Simulation summary

## the gas-phase dissociation InHMe → InMe + H
r2SCAN-D4//ωB97X-D3(BJ) results
remark: not checked against measurements
BDE(0 K): 1.51 eV